When Rh substituting for V (site 2 of 3) in Ba2V3O9 in P21 (1 in 6) is calculated with r²SCAN, the total spin magnetic moment of the cell is 2 μB and the maximum spin magnetic moment on a single atom is 0.695 μB.

We ran r²SCAN on a neutral hydrogen interstitial defect (H(i)) in MnAuO3 in P21/m (30-site supercell) (remark: not the ground state) and found that its total spin magnetic moment of the cell is 25 μB and its maximum spin magnetic moment on a single atom is 3.715 μB.

When a bismuth substitutional on tellurium (BiTe) (10-fold site) in La2STe2 in Cmc21 (substituted fraction x = 1/12) is calculated with DFT-LDA, the total spin magnetic moment of the cell is 1 μB and the maximum spin magnetic moment on a single atom is 0.571 μB.

We ran r2SCAN+rVV10 on a neutral Cl vacancy in CaInClBr2 in Cmcm (30-atom cell) and found that its total spin magnetic moment of the cell is 1 μB and its maximum spin magnetic moment on a single atom is 0.151 μB.

We ran r2SCAN+rVV10 on a lead substitutional on lithium (PbLi) (site 1 of 2) in hexagonal lithium peroxide (substituted fraction x = 1/36) and found that its total spin magnetic moment of the cell is 1 μB and its maximum spin magnetic moment on a single atom is 0.085 μB.

We ran HSE12s on a neutral F interstitial in CuCo2O4 in Fd-3m (28-atom cell) and found that its total spin magnetic moment of the cell is 5 μB and its maximum spin magnetic moment on a single atom is 1.138 μB.

When a tin substitutional on bismuth (SnBi) in NaBiZr2O6 in R3 (substituted fraction x = 1/4) is calculated with LMBJ, the total spin magnetic moment of the cell is 1 μB and the maximum spin magnetic moment on a single atom is 0.458 μB.

We ran r²SCAN on a niobium substitutional on magnesium (NbMg) (3-fold site) in magnesium boron nitride in P63/mmc (substituted fraction x = 1/24) (remark: doubtful: the moment doesn't fit the electron count, so bands are partly filled on this k-mesh) and found that its total spin magnetic moment of the cell is 2 μB and its maximum spin magnetic moment on a single atom is 0.903 μB.